When an interstitial tungsten atom in 4H-carborundum (P63mc) (4H polytype, charge +3, spin 1/2, about Cs symmetry, nucleus: Si with 3 C at 1.75 to 1.91 Å and 1 W at 2.25 Å, 2.25 Å from the atom with the most spin) is calculated with DD-PBE0 on HSE06 geometries, the ∫(ρ↑ − ρ↓) dV over the atom's Voronoi cell is -0.004 electrons. When C on O's site next to N on O's site in monoclinic HfO2 (P21/c) (charge +2, spin 1/2, on the O site with 3 Hf at a mean 2.08 Å and the O site with 3 Hf at a mean 2.08 Å, about C1 symmetry, nucleus: Hf with 6 O at 2.03 to 2.21 Å and 1 N at 2.37 Å, 3.5 Å from the atom with the most spin) is calculated with HSE06, the ∫(ρ↑ − ρ↓) dV over the atom's Voronoi cell is 0.018 electrons, the site-projected net spin of p character (PAW sphere) is 0.001 electrons and the d contribution to the site's PAW-sphere spin magnetisation is 0.015 electrons. When a substitutional manganese impurity in elemental silicon-I (charge -1, spin 2, about Cs symmetry, nucleus: Si with 4 Si at 2.32 to 2.36 Å, 3.92 Å from the atom with the most spin, mean of 2 alike) is calculated with DD-PBE0 on HSE06 geometries (remark: may be spin-contaminated), the ∫(ρ↑ − ρ↓) dV over the atom's Voronoi cell is 0.019 electrons. When a defect pair of a hafnium substitutional on indium and a vacant indium site in monoclinic indium gallium zinc oxide (P2/m) (Ga and Zn ordered in rows, charge -1, spin 1/2, on the In site with 6 O at a mean 2.19 Å and the In site with 6 O at a mean 2.19 Å, about C1 symmetry, nucleus: In with 6 O at 2.14 to 2.22 Å, 5.07 Å from the atom with the most spin) is calculated with HSE06, the ∫(ρ↑ − ρ↓) dV over the atom's Voronoi cell is 0.000 electrons.